According to r²SCAN+U, Mn2Si2O7 (C2/m, No. 12) (remark: elastically unstable) has a density of 3.78 g cm⁻³. According to r²SCAN+rVV10, Ho6CoTe2 (P-62m) has a density of 9.47 g cm⁻³. At the r2SCAN level, Ba2CaAlSi2 (Ibam, No. 72) shows a density of 3.68 g cm⁻³. At the r²SCAN+U level, manganous sulfate (MnSO4) (F-43m, No. 216) shows a density of 1.93 g cm⁻³. When MnSO4 (α, Cmcm) is measured, the density is 3.46 g/cm³ (X-ray density, from lattice constants). According to r2SCAN, Ba2ZnO3 (C2/c, No. 15) has a density of 5.84 g cm⁻³. According to r²SCAN+rVV10, C32H32CuN2O10 (P-1, No. 2) has a density of 1.57 g cm⁻³. According to r²SCAN+rVV10, Ge2(BF4)F3 (Pnma, No. 62) has a density of 3.57 g cm⁻³. According to r2SCAN, YZn9In2 (R-3m) (remark: elastically unstable) has a density of 7.36 g cm⁻³. At the r2SCAN level, Pd6Si (Cmcm, No. 63) (remark: elastically unstable) shows a density of 10.7 g cm⁻³. At the r²SCAN+U level, La2ZnFeO6 (R-3) shows a density of 6.86 g cm⁻³. At the r²SCAN+rVV10 level, C8H16CaO9P2 (C2/c) shows a density of 1.72 g cm⁻³. At the r2SCAN level, CrGePO (P4/nmm, No. 129) shows a density of 4.12 g cm⁻³.